DFT results

Task: estimate the strained cells' stresses (r²SCAN) result for Sn2GeTe3 in P3m1 (temperature: 600, bands: hse06, carriers: electrons, doping: 19).
Answer: P-wave modulus (AMSET input) 57 GPa

Q: What does strained cells' stresses (r²SCAN) give for ScCdCuTl2Te4 in #12?
A: The P-wave modulus (AMSET input) is 51 GPa.

Task: estimate the strained cells' stresses (r²SCAN) result for Ga2ZnGeO6 in #146 (temperature: 300, bands: hse06, carriers: electrons, doping: 19).
Answer: P-wave modulus (AMSET input) 360 GPa

Q: What does strained cells' stresses (r²SCAN+rVV10) give for InGe2SbTe6 in #146 (temperature: 600, bands: hse06, carriers: holes, doping: 19)?
A: The P-wave modulus (AMSET input) is 45 GPa.

Task: estimate the strained cells' stresses (r²SCAN+rVV10) result for MgSn4Te5 in C2/m (temperature: 600, bands: hse06, carriers: holes, doping: 19).
Answer: P-wave modulus (AMSET input) 84 GPa

Task: estimate the strained cells' stresses (r²SCAN+rVV10) result for Sr3LaBi3 in Cc.
Answer: P-wave modulus (AMSET input) 68 GPa

Q: What does strained cells' stresses (r²SCAN) give for SnAgCu3P10 in #160 (temperature: 600, bands: hse06, carriers: electrons, doping: 19)?
A: The P-wave modulus (AMSET input) is 131 GPa.

Task: estimate the strained cells' stresses (r²SCAN+rVV10) result for Sn3TeSe2 in #62 (temperature: 600, carriers: electrons, doping: 19).
Answer: P-wave modulus (AMSET input) 50 GPa

Task: estimate the strained cells' stresses (r²SCAN+rVV10) result for AlGaSb2 in #122 (temperature: 300, bands: hse06, carriers: electrons, doping: 19).
Answer: P-wave modulus (AMSET input) 101 GPa

Task: estimate the strained cells' stresses (r²SCAN+rVV10) result for KInSb4 in C2 (temperature: 600, bands: hse06, carriers: electrons, doping: 19).
Answer: P-wave modulus (AMSET input) 32 GPa

Task: estimate the strained cells' stresses (r²SCAN) result for Rh7As5Se11 in R3 (temperature: 600, bands: hse06, carriers: electrons, doping: 19).
Answer: P-wave modulus (AMSET input) 217 GPa

Q: What does strained cells' stresses (r²SCAN) give for Sc2SeS2 in #71?
A: The P-wave modulus (AMSET input) is 111 GPa.

Task: estimate the strained cells' stresses (r²SCAN+rVV10) result for Sn2LaPbKTe5 in #160 (temperature: 600, bands: hse06, carriers: electrons, doping: 19).
Answer: P-wave modulus (AMSET input) 59 GPa

Q: What does strained cells' stresses (r²SCAN+rVV10) give for AgInS2 in P-4m2 (temperature: 600, bands: hse06, carriers: holes, doping: 19)?
A: The P-wave modulus (AMSET input) is 82 GPa.

Task: estimate the strained cells' stresses (r²SCAN+rVV10) result for Hg2AsP3 in #4 (temperature: 600, bands: hse06, carriers: holes, doping: 19).
Answer: P-wave modulus (AMSET input) 99 GPa

Task: estimate the strained cells' stresses (r²SCAN+rVV10) result for MgAs2Te2Se2 in #62.
Answer: P-wave modulus (AMSET input) 41 GPa